We ran HSE06 on Cs3H2F (I4/mmm) and found that its calculated direct band gap is 3.655 eV.